DFT results

ordered In0.875Ga0.125Te0.25Se0.75 (#6), neutral Se monovacancy (V(Se)) (site 3 of 6), 32-atom cell, from the pure elements | r²SCAN+D3(BJ) | formation energy 2.89 eV
intermetallic La4Rh (#141), neutral Rh monovacancy (V(Rh)), 30-atom cell, Rh-rich | MACE-MPA-0 (machine-learned potential) | formation energy 2.21 eV
ordered Cd0.25Zn0.75Te (#115), neutral Cd monovacancy (V(Cd)), 32-atom cell, from the pure elements | DFT (r2SCAN) | formation energy 2.58 eV
scandium nickel phosphide Sc2Ni12P7 (#174), neutral P-on-Sc antisite defect (P(Sc)) (15-fold site), 42-atom cell, from the pure elements | hybrid DFT (HSE06) (remark: doubtful: it includes the strain energy of another functional's geometry) | formation energy 5.07 eV
ordered HfS1.5Se0.5 (#6), neutral S self-interstitial (S(i)), 24-atom cell, from the pure elements | HSE06+D3(BJ) (remark: doubtful: it includes the strain energy of another functional's geometry) | formation energy 0.95 eV
intermetallic TiAgAl2 (#119), neutral Al monovacancy (V(Al)) (site 2 of 2), 36-atom cell, from the pure elements | r²SCAN+D3(BJ)-ATM | formation energy 1.89 eV
intermetallic NbCrPt6 (#123), neutral interstitial O (O(i)), 32-atom cell, from the pure elements | hybrid DFT (HSE06) (remark: doubtful: it includes the strain energy of another functional's geometry) | formation energy 2.03 eV
strontium platinum tungsten oxide SrPtWO6 (#149), neutral interstitial F (F(i)), 27-atom cell, from the pure elements | WC | formation energy -1.23 eV